{"formula": "TlCuHfS3", "sg": "Cmcm", "case": "(010) surface, ending in Tl over 2 S", "xc": "DFT (r2SCAN)", "shift of the outer Tl atoms toward the vacuum, relative to the slab midplane [Å]": -0.40}
{"formula": "(100)-oriented NbVO₄ surface", "sg": "I4₁md", "case": "O termination above NbVO₂, from the bulk band edges", "xc": "r2SCAN+U", "E_vac − E_CBM [eV]": 4.9}
{"formula": "Na₂Li(NH₂)₃", "sg": "P4₂/m", "case": "native lithium interstitial (Liᵢ), chemical potentials set by the host's decomposition products", "xc": "r2SCAN with HSE06 band edges", "defect formation energy at mid-gap [eV]": -0.46}
{"formula": "TiW₇", "sg": "P4/mmm", "case": "dilute Ta impurity", "xc": "DFT (r2SCAN)", "remark": "it replaces Ti", "solution enthalpy at the solid solubility limit [eV]": -0.01, "volume change [Å³ per solute atom]": 2.4}
{"formula": "K₂Si₂O₅", "sg": "Cc", "case": "barium incorporated on the potassium sublattice (BaK), at (0, 0.01, 0) on Wyckoff site 4a, growth optimized to form this defect", "xc": "r2SCAN with HSE06 band edges", "remark": "further charges may be stable", "defect formation energy at mid-gap [eV]": -0.84}
{"formula": "(010)-oriented Ta₃MnRu₄ surface", "sg": "Pmmm", "case": "Ta₂Ru₂ termination above TaMnRu₂ and, on the other side, TaMnRu₂ termination above Ta₂Ru₂", "xc": "DFT (r2SCAN)", "average surface energy [J/m²]": 2.47, "average tensile surface stress (τ_11 + τ_22)/2 [N/m]": 4.1}
{"formula": "(101)-oriented SrIrPtSn₂ surface", "sg": "P4/nmm", "case": "half a plane of Sr termination above PtSn", "xc": "DFT (r2SCAN)", "surface formation energy [J/m²]": 0.9}
{"formula": "MgSnO3", "sg": "R3c", "case": "Sb on Sn's site", "xc": "r2SCAN with HSE06 band edges", "remark": "further charges may be stable", "unpaired electron count at charge +1": 0.00, "unpaired electron count at charge 0": 1}
{"formula": "alpha-Al2O3", "sg": "R-3c", "case": "C on Al's site next to Zr on Al's site", "xc": "hybrid DFT (HSE06)", "remark": "C_Al–Zr_Al(0) has rearranged away from the named sites", "binding energy of the complex for neutral defects (isolated defects minus complex) [eV]": 3.14}
{"formula": "(001)-oriented MnCuAs surface", "sg": "Pnma", "case": "Mn termination above As", "xc": "DFT (r2SCAN)", "shift of the outer Mn atoms toward the vacuum, relative to the slab midplane [Å]": -0.30}
{"formula": "La₃Ni₂Rh₂Ge₄", "sg": "Immm", "case": "chemically disordered alloy", "xc": "DFT (r2SCAN)", "formation enthalpy [eV per atom]": -0.9}
{"formula": "ZnRh2Se4", "sg": "Fd-3m", "case": "F on Se's site, in the growth that favours it most", "xc": "r2SCAN with HSE06 band edges", "remark": "further charges may be stable", "defect formation energy at mid-gap [eV]": 1.54}